First-principles data

A vanadium substitutional on Ga in zinc-blende AsGa (F-43m) (q = -1, S = 3/2, approximately C_3v symmetry) was studied in r²SCAN on HSE06 geometries, where its total net spin on arsenic atoms equals 0.07 electrons, its total net spin on gallium atoms equals 0.25 electrons and its total net spin on vanadium atoms equals 2.68 electrons.

A metal with a share of the trapped electrons at interstitial H (charge -1; with two electrons trapped on metals) in a-InGaZnO4 was studied in DFT-r2SCAN (remark: such values missed their lab check, which had only other elements; a learned potential made the glass; some sites may ionize in a larger cell; some sites aren't minima in HSE06; most sites include a lasting rearrangement of the glass; most sites are probably less stable than at charge +1), where its ¹¹⁵In C_Q magnitude (mean of 68 In sites) equals 269 MHz, its lowest absolute value of C_Q(¹¹⁵In) across 68 sites occupied by indium equals 126 MHz, its largest ¹¹⁵In NMR quadrupolar coupling magnitude C_Q among 68 sites where the atom in question is indium equals 476 MHz, its SD (1σ) of abs(C_Q) for ¹¹⁵In over 68 In sites equals 84 MHz and its 19-site mean of the magnitude of C_Q = eQV_zz/h for In-115 bound to 3 O equals 308 MHz.

A surface Cu atom (bonded to 9 Cu, and to Si of the adsorbate; 0.1 Å above the adsorbate-free surface's top heavy atom) beside the adsorbed product of the step SiH2* → SiH* + H* (earlier: SiH4 dissociates at its bond to H, then the fragment gives H to the face) on bare Cu(111) (coverage 1.14 per nm²) was studied in r²SCAN on r²SCAN+rVV10 geometries (remark: the product may have lower forms), where its Q_Bader of Cu (ground state) equals -0.03 e and its Bader charge on core-ionised Cu, counting the hole's positive charge equals 0.48 e.

An O atom (bonded to 2 In and 1 Ga; 3.27 Å from the defect) at an O vacancy holding two H (charge 0; as two H on metals; the missing O was bonded to 2 In and 1 Ga; nearest metals Ga at 2.0 Å, In at 2.0 Å, In at 2.2 Å, Ga at 3.2 Å and Ga at 3.4 Å) in amorphous 3:2:1 indium-gallium-zinc oxide was studied in HSE06 on r²SCAN geometries (remark: such values missed their lab check; a learned potential made the glass), where its ¹⁷O quadrupolar coupling constant C_Q equals 5.96 MHz.

Within ωB97X-D3(BJ), the encounter complex for gas-phase conversion of RhCl(PF3)2 and SiH(CH3)3 into RhH(PF3)2 and SiCl(CH3)3 by ligand exchange (singlet spin state) is found to have a Rh-Cl internuclear distance for the bond broken in going from reactants to products of 2.33 Å, a Mayer bond order of the Rh–Cl bond broken in the reaction of 0.74, a Si-H internuclear distance for the bond broken in going from reactants to products of 1.61 Å, a Mayer bond order of the Si–H bond broken in the reaction of 0.53, a Rh–H separation for the bond created by the reaction of 1.70 Å and a Rh–H Mayer BO (bond made in the reaction) of 0.41.

an isolated Pt adatom on Pt(111) biaxially stretched by 1.5% was studied in r²SCAN+rVV10 (remark: not checked against measurements; the slab's magnetism may be an artefact), where its ΔE_hop, easy direction equals 0.422 eV.

The reaction Si-H + HBr → Si-Br + H2 of one molecule with one Si-H bond in hydrogenated amorphous silicon carbon nitride (SiCN:H) with 21 at.% H (model composition Si46N32C26H28) (for a single 1.49 Å bond picked because its product lies low, with 1 H, 2 N and 1 C on the attacked Si and 1 Si on the leaving H) was studied in PBE0-D3(BJ) on r²SCAN+rVV10 geometries (remark: the same calculation in r2SCAN+rVV10 missed its lab check on reaction energies; the glass is a bond-switching model; this glass's gap and easiest reactions may be those of defects), where its reaction energy (relative to the gas-phase molecule and pristine glass, by-product in the gas phase, negative if exothermic) equals -1.25 eV.

Within HISS, a Si dangling bond bonded to two Si atoms and one Ge atom near the SiO2/strained Si0.5Ge0.5(001) interface, Si0.5Ge0.5 at the in-plane lattice constant of Si (0.8 Å into the Si0.5Ge0.5 from interface 2, total charge +1, reaction: Si-H + H in a bond of the channel → bare Si + H2) (remark: one path at one site in one model; the H2 is bound to the site; the same calculation in HSE06 missed its lab check) is found to have a saddle-point energy referenced to the lone neutral dangling bond, a free H2 molecule and a hole at the Si0.5Ge0.5 VBM of 0.85 eV and an E_final − [E(isolated DB⁰) + E(H2, gas) + E(h⁺ at Si0.5Ge0.5 VBM)] of 0.44 eV.

Within DFT-PBEsol, the band of the symmetric C-H stretch of CH3 bonded to C (one mode per cell) at the reacting site before the step O-H* + O-Ru(EtCp)* → (O)2Ru* + EtCpH (earlier: Ru(EtCp)(dmpd) binds at O-H and loses dmpd as Hdmpd; dmpd = 2,4-dimethylpentadienyl) on amorphous SiO2 with 4.1 OH/nm² (simulation cell of 1.5 nm²) (remark: one small patch, and a learned potential made the glass) is found to have an average length of the stretching bonds of 1.103 Å.

Within RPBE on r²SCAN geometries, Ir migration by the vacancy mechanism in W (Pm-3n) (on W's site, paired with a vacancy of W) (remark: not checked against measurements) is found to have a migration energy for three-dimensional diffusion of 3.34 eV, a highest saddle-point energy for solute jumps, relative to the most stable solute–vacancy pair of 3.24 eV and a vacancy–solute binding energy, positive for attraction of 0.33 eV.

An O atom (bonded to 4 In; 3.89 Å from the defect) at an O vacancy holding two H (charge 0; as two H on metals; the missing O was bonded to 2 In and 2 Ga; nearest metals Ga at 1.8 Å, In at 2.3 Å, Ga at 2.5 Å, In at 2.6 Å and Ga at 3.5 Å) in amorphous indium-gallium oxide (3:1 In:Ga) was studied in DFT-r2SCAN (remark: such values missed their lab check; a learned potential made the glass), where its ¹⁷O quadrupolar coupling constant C_Q equals -1.90 MHz and its quadrupolar asymmetry parameter ηQ equals 0.51.

Within PBEsol on HSE06 geometries, the Si-S pair (Si(Hf)–S(O)) in monoclinic HfO2 (charge +1, spin 1/2, on the O site with 4 Hf at a mean 2.20 Å, about C1 symmetry, nucleus: O with 3 Hf at 2.03 to 2.15 Å, 3.14 Å from the atom with the most spin) (remark: this charge is never the stable one) is found to have an isotropic hyperfine interaction with the oxygen-17 nucleus of -4.48 MHz, an A_dip(¹⁷O) (A∥ = A_iso + 2A_dip) of -4.34 MHz, an e²qQ/h for ¹⁷O of -0.57 MHz and a Voronoi spin population of the atom of 0.032 electrons.